Q: What does SevenNet-l3i5 (machine-learned potential) give for Sr₂RuCuO₆ (R3) (remark: doubtful)?
A: The volume is 12 Å^3/atom.

Q: What does r2SCAN+D4 give for N₂S₃Cl₂ (P2₁)?
A: The volume is 21 Å^3/atom.